DFT results

Task: estimate the ab initio molecular dynamics (r2SCAN, at a learned potential's melting point) result for scheelite-type CaZnF4 (temperature: melting, phases: both).
Answer: volume of the crystal at the calculated melting point, by ab initio dynamics 13.30 Å³ per atom